DFT results

N2OTi6 (P-31m, no. 162) by DFT (r2SCAN) => magnetic moment 0.00 μ_B/atom
Co2ZnSi (Fm-3m) by DFT (r2SCAN) => magnetic moment 0.00 μ_B/atom
ZrCuGa (P63/mmc) by DFT (r2SCAN) => magnetic moment 0.00 μ_B/atom
NbNpO4 (C2/c, no. 15) by DFT (r2SCAN) => magnetic moment 0.00 μ_B/atom
FeIrO4 (Cmmm, no. 65) by r2SCAN+U => magnetic moment 0.00 μ_B/atom
TaAu2 (P6/mmm) by DFT (r2SCAN) => magnetic moment 0.00 μ_B/atom
C3Cr2Nb2 (P4/mmm, no. 123) by DFT (r2SCAN) => magnetic moment 0.00 μ_B/atom
FePd4 (I4/m) by DFT (r2SCAN) => magnetic moment 0.92 μ_B/atom
Ba3Mn2O9Ru (C2/m, no. 12) by r2SCAN+U => magnetic moment 0.00 μ_B/atom
GaLaTe2 (R-3m, no. 166) by r2SCAN+rVV10 => magnetic moment 0.00 μ_B/atom
As2SrZn2 (P-3m1, no. 164) by DFT (r2SCAN) => magnetic moment 0.00 μ_B/atom
Co4Pd3 (I4/mmm, no. 139) by DFT (r2SCAN) => magnetic moment 1.24 μ_B/atom